| Formula | Method | Nearest surface Pt distance from adsorbate N [Å] | Intramolecular C–N bond length of the adsorbed species [Å] | Adsorbate N–N bond length [Å] |
|---|---|---|---|---|
| (CH3)2NNH2 adsorbed on the Pt(111) surface | rev-vdW-DF2 | 2.16 | 1.45 | 1.42 |